{"formula": "TiOF", "sg": "R-3m", "case": "(0001) surface, 17.3 Å film", "xc": "PBEsol", "electron work function [eV]": 4.03}
{"formula": "Ti3GeS4Se4", "case": "sheet", "xc": "PBEsol", "remark": "doubtful", "electron work function [eV]": 5.59}
{"formula": "fluorite-type cobalt disilicide", "sg": "Fm-3m, No. 225", "case": "(111) surface, slab thickness = 12.3 Å", "xc": "LDA", "electron work function [eV]": 5.18, "experiment": "CoSi2 (Fm-3m): work function = 4.4 eV"}
{"formula": "PbSiN2", "sg": "P3m1, No. 156", "case": "2D sheet, 3 monolayers", "xc": "PBE+D3", "remark": "doubtful", "electron work function [eV]": 5.78}
{"formula": "VTiGe2Si2", "sg": "C2, No. 5", "case": "(100) surface, slab thickness = 4.2 Å", "xc": "PBEsol", "electron work function [eV]": 4.45}
{"formula": "PdNiSi2", "sg": "P21, No. 4", "case": "(100) surface, slab thickness = 4.5 Å", "xc": "r2SCAN", "electron work function [eV]": 4.79}
{"formula": "Zr2CN", "sg": "R-3m, No. 166", "case": "(11-20) surface, slab thickness = 8.2 Å", "xc": "PBE", "electron work function [eV]": 3.05}
{"formula": "SnAlN2Br", "case": "film, in (100) orientation,, about 7 Å thick, orientation given in the ordered crystal's axes, with iodine in place of the outermost bromine", "xc": "PBE", "electron work function [eV]": 5.03}